## HfTiTaNbB8 (space group Pmmm)
revTPSS results
remark: doubtful: it includes the strain energy of another functional's geometry
formation energy referenced to the Pmmm phases of Ti2TaNbB8 and Hf2TaNbB8: 8.710 meV per atom